crystal	symmetry	system	method	remark	result
monoclinic ZrO2	P21/c	Cl on O's site, in its lowest form at each charge	HSE06	the supercell may bias an open shell's anisotropy; not checked against measurements	rate of change of formation energy with (001) in-plane biaxial tensile strain at charge 0 -236 meV/%; strain derivative of the defect formation energy under uniaxial tension along [100], charge state 0 -23 meV/%
Li + Br dissociation channel of the isolated LiBr molecule	-	-	ωB97M-V//ωB97X-D3(BJ)	not checked against measurements	bond dissociation energy at 0 K 4.18 eV
dissociation of Al(Me-amd)Cl* into AlCl* and Me-amd* on Al/Sc-terminated Al3Sc(111)	-	Me-amd: N,N'-dimethylacetamidinate	RPBE//rev-vdW-DF2	the top lies below the separated reactants or products	forward barrier Ea,fwd, referenced to the adsorbed reactant 0.61 eV
gallium zinc oxide (amorphous, 2 Ga per 1 Zn)	-	Ga atom (neighbours O at 1.82, 1.84 and 1.86 Å; nearest metal Ga at 2.91 Å; 1.68 Å from the defect) with the most spin in its sphere at an O vacancy (charge +1; the missing O was bonded to 2 Ga and 1 Zn; nearest metals Ga at 1.7 Å, Ga at 1.8 Å, Zn at 2.2 Å, Zn at 3.0 Å and Ga at 3.0 Å)	LAK on r2SCAN geometries	not checked against measurements; a learned potential made the glass; the isotropic part lacks core polarization; this form is never the stable one in HSE06	⁶⁹Ga isotropic HFC constant 1501 MHz; principal ⁶⁹Ga hyperfine coupling constant of smallest magnitude 1433 MHz; principal ⁶⁹Ga hyperfine coupling constant of intermediate magnitude 1435 MHz; largest-magnitude principal component of the gallium-69 hyperfine interaction 1636 MHz
MoH(CO) on the (110) surface of molybdenum	-	-	rev-vdW-DF2	-	Bader net charge Q_ads -1.06 e; work function shift on adsorption at 1 adsorbate per 1.12 nm² -0.09 eV; maximum harmonic vibrational wavenumber of the adsorbate 1280 1/cm
O vacancy with 2 La in place of 2 Hf beside it near the interface of monoclinic HfO2(001) on amorphous SiO2	-	located in the monoclinic-phase HfO2, 0.7 Å off interface #1	HSE06	one site in one model; shallow levels aren't counted	lowest-formation-energy charge state at the VBM of monoclinic HfO2 2 e; defect charge state favoured when the Fermi level sits at the conduction-band minimum of m-HfO2 -2 e
appearance of In⁺ from gas-phase InF under electron impact (co-products: F + 2 e⁻)	-	-	B2GP-PLYP-D3(BJ)//ωB97X-D3(BJ)	not checked against measurements	0 K thermochemical limit for the reaction 11.09 eV
CoAl	Pm-3m	free-standing 1.27 nm thick (100) film, 9 atomic layers, both faces Al-terminated	RPBE on rescaled PBEsol geometries	-	maximum magnetic moment per atomic site 0.61 μ_B; lowest site magnetic moment (largest moment taken as positive) -0.01 μ_B; summed site magnetic moments Σm_i per 9-atom cell 1.54 μ_B
gaseous Al(CH3CH(CH3)O)I2	-	-	PBE0-D3(BJ)	-	molecular dipole moment 1.52 D; HOMO energy -7.75 eV; computed HOMO–LUMO separation 6.35 eV; zero-point vibrational energy 264.1 kJ/mol; absolute entropy at 298 K and standard pressure 446 J/(mol K)
an isolated pair of neutral Te atoms	-	lowest electronic state found, head-on collision, by centre-of-mass energy	scalar-relativistic Hartree-Fock	not checked against measurements	minimum interatomic separation R_min in a collision at 1000 eV 0.748 Å; minimum interatomic separation R_min in a collision at 3000 eV 0.536 Å
Cl dopant at the O site of amorphous In-Zn-O with cation ratio In:Zn = 1:2	-	EF = E_CBM, μ referenced to ½Cl2 and ½O2	HSE06 (relaxed in HSE06)	a learned potential made the glass; not checked against measurements	SD of E_form over sites (charge state +1) 0.42 eV
α-quartz SiO2	P3221	S on O's site next to S on O's site, charge +2	r²SCAN	such values missed their lab check	initial-state O 1s core-level binding energy shift relative to the pristine crystal, averaged over 2 atoms at 2.9 Å from the defect center (lower value of 2 inequivalent site types at that distance) 1.85 eV; initial-state O 1s core-level binding energy shift relative to the pristine crystal, averaged over 2 atoms at 2.9 Å from the defect center (higher value of 2 inequivalent site types at that distance) 2.21 eV; mean initial-state O 1s binding energy shift of 2 atoms at 3.4 Å from the defect centre, relative to the pristine crystal 2.25 eV; initial-state O 1s core-level binding energy shift relative to the pristine crystal, averaged over 2 atoms at 3.8 Å from the defect center (lower value of 2 inequivalent site types at that distance) 2.04 eV; initial-state O 1s core-level binding energy shift relative to the pristine crystal, averaged over 2 atoms at 3.8 Å from the defect center (higher value of 2 inequivalent site types at that distance) 2.10 eV
amorphous mixed oxide of indium, gallium and zinc in the atomic proportions 1:1:2	-	O atom (bonded to 1 In, 1 Ga and 2 Zn; 3.22 Å from the defect) at an O vacancy holding two H (charge +2; as one H on metal and a hydroxyl; the missing O was bonded to 2 In and 2 Zn; nearest metals Zn at 1.8 Å, In at 2.1 Å, In at 2.4 Å, Zn at 3.0 Å and Ga at 3.4 Å)	r²SCAN	not checked against measurements; a learned potential made the glass; without the cell's charged background, about 0.2 eV higher per unit of positive charge; with the core hole its sign may differ	O 1s BE shift (initial state only) vs. mean O BE of the defect-free film -0.52 eV; initial-state contribution to the O 1s binding energy shift, referenced to the same atom with no defect present 0.05 eV
NbP	I41md	free-standing 1.17 nm thick (100) film, 7 atomic layers	RPBE on rescaled r2SCAN geometries	this method missed its lab check on elements' work functions	WF 4.46 eV
gas-phase reaction [Mg(vinyl)2]2 → 2 Mg(vinyl)2	-	-	ωB97M-V//PBE0-D3(BJ)	not checked against measurements	ΔH_diss at 298 K 138.9 kJ/mol; Gibbs free energy of reaction at 298 K and 1 bar 80 kJ/mol; Gibbs free energy of reaction at 500 K and 1 bar 39 kJ/mol; Gibbs free energy of reaction at 700 K and 1 bar -1 kJ/mol
a stack of α-In2Se3-type In2S3 (fourfold side up), α-In2Se3-type In2S3 (fourfold side down) and α-In2Se3-type In2S3 (fourfold side up) (bottom to top) in AcBbA BcCaB CbAaC stacking	-	sites lettered from the bottom, anions in capitals	optB86b-vdW	not checked against measurements	valence band edge referenced to the upper vacuum level -5.607 eV; vacuum-aligned CBM (top-side vacuum reference) -4.788 eV
(2×2) phase of fcc-site O on Ir(111) at 1/4 ML coverage	-	Cl atom (in Cl5W; bonded to W; Cl-W 2.32 Å) of reacted WCl6 (split into Cl5W (on Ir and O) and Cl (on Ir)), θ = 0.98 nm⁻²	r2SCAN ΔSCF on r2SCAN+rVV10 geometries	its lab check passed, but had no case like this; other products may be lower	Cl 2p3/2 core-level binding energy relative to EF (calibrated against one experimental peak) 197.69 eV
gas-phase reaction GeCl3(dmae) → GeCl3 + dmae	-	dmae: 2-dimethylaminoethoxo	ωB97M(2)//PBE0-D3(BJ)	not checked against measurements	bond dissociation energy at 298 K (as an enthalpy) 384.2 kJ/mol
wurtzite AlN doped with 16.7% Sc on the cation sites	-	(0001) film, -3% biaxial strain, one Al40Sc8N48 SQS, single-domain	PBEsol	not checked against measurements	piezoelectric coefficient e33 1.25 C/m²; piezoelectric coefficient e31 -0.80 C/m²; piezoelectric coefficient e15 -0.53 C/m²; e31,f piezoelectric coefficient of a substrate-clamped film -1.27 C/m²
bare Ru(0001)	-	surface Ru atom (bonded to 9 Ru, and to Si of the adsorbate; level with the adsorbate-free surface's top heavy atom; one of 2 alike) beside reacted SiI4 (split into Si (on Ru) and 4 × I (on Ru)), coverage 0.99 per nm²	r2SCAN ΔSCF on r2SCAN+rVV10 geometries	its lab check passed, but had no case like this; other products may be lower	Ru 3d5/2 core-level binding energy relative to EF (calibrated against one experimental peak) 279.53 eV; Ru 3d5/2 chemical shift referenced to the substrate's own Ru 3d5/2 line -0.47 eV; initial-state contribution to the Ru 3d5/2 core-level shift relative to the substrate peak -0.45 eV; final-state component of the Ru 3d5/2 CLS (referenced to the substrate line) -0.02 eV
4H-SiC (P63mc) with Bi on 1.56% of the Si sites (7.6×10²⁰ cm⁻³)	-	periodic array of neutral dopants, site beside 4 C (quasi-cubic), at the undoped r2SCAN lattice, site symmetry 3m, no spin-orbit coupling	HSE06 on r2SCAN geometries	not checked against measurements; another form is close in energy, and other methods may prefer it	computed average majority-spin in-gap impurity band energy relative to the VBM 2.80 eV; computed energy of the in-gap impurity band bottom in the majority-spin channel with respect to the valence band edge 2.36 eV; computed energy from the top of the valence band to the top of the majority-spin impurity band within the bandgap 2.87 eV; occupancy of the majority-spin in-gap impurity band 99 %; percentage bismuth character of the dopant-induced in-gap band in the majority spin channel 32 %; percentage of the dopant-induced majority-spin band in the gap residing on the atoms next to bismuth 38 %
Si(110), each top Si atom capped by one H, after adsorption of 6.4 H nm⁻²	-	reaction H(g) → H(surface), lateral cell area of 1.25 nm²	r2SCAN+rVV10	this method missed its lab check on metals; a rebuilt layer, which a real surface needn't reach	mean reaction energy between zero coverage and this coverage -2.28 eV
amorphous mixed oxide of indium, gallium and zinc in the atomic proportions 1:1:4	-	Zn atom (bonded to 4 O; 3.43 Å from the defect) at an O vacancy holding one H (charge +1; as H on metal; the missing O was bonded to 1 Ga and 2 Zn; nearest metals Ga at 1.7 Å, Zn at 1.9 Å, Zn at 2.9 Å, Ga at 3.4 Å and Zn at 3.4 Å)	HSE06 on r2SCAN geometries	such values missed their lab check; a learned potential made the glass; the sign means little, as η is near 1	⁶⁷Zn NMR quadrupolar coupling parameter C_Q 23.6 MHz
HF* dissociation to F* and H* on the Al-terminated Al3Ti(110) surface	-	-	RPBE//rev-vdW-DF2	-	forward barrier Ea,fwd, referenced to the adsorbed reactant 0.29 eV; transition-state level on the energy profile, with the gas-phase reactant as zero 0.16 eV